{"compound": "am-InGaZnO4", "system": "Ga atom (bonded to 5 O; 3.82 Å from the defect) at an O vacancy (charge +2; the missing O was bonded to 2 In and 1 Zn; nearest metals Zn at 2.1 Å, In at 2.2 Å, In at 2.4 Å, Ga at 3.1 Å and Ga at 3.4 Å)", "method": "LAK on r2SCAN geometries", "remark": "such values missed their lab check; a learned potential made the glass", "⁷¹Ga NMR quadrupolar coupling parameter C_Q [MHz]": -25.9}